First-principles data

[r²SCAN+DMFT at 600 K with a fixed double counting, paramagnetic] L10 FePd, double counting: fixed, kelvin: 600: PM-state E_gap (DMFT) = 0.0 eV, largest long-lived local moment along one axis in paramagnetic DMFT = 2.71 μB, largest equal-time local moment along one axis in DMFT = 2.88 μB